First-principles data

Calculations on the reaction Si-Si + HCl → Si-Cl + H-Si of one molecule with one Si-Si bond in hydrogenated amorphous silicon, with 10% H (modelled as H12Si108) (at one 2.41 Å bond picked as typical, with the attacked Si bonded to 4 Si, and the leaving Si to 4 Si at angles of 90°, 107° and 118° to the bond, in the product) with r2SCAN+rVV10 (remark: a learned potential made the glass) yield a Bader charge of the attacked Si of 0.31 e, a Bader charge of the leaving Si of 0.53 e, a Bader charge of the molecule's Cl of -0.80 e and a Bader charge of the transferred H of -0.64 e.

With r2SCAN+rVV10, we obtain for the reaction Si-O + HCl → Si-Cl + H-O of one molecule with one Si-O bond in a-SiO2 after densification (transition-state structure at one low-product-energy Si–O bond of 1.65 Å, attacked Si with 4 O neighbours, leaving O with 2 Si neighbours, bond angle 123° to it at the leaving O) (remark: the glass is a bond-switching model) a Bader charge of the attacked Si of 3.22 e, a Bader charge of the leaving O of -1.57 e, a Bader charge of the molecule's Cl of -0.52 e and a Bader charge of the transferred H of 0.50 e.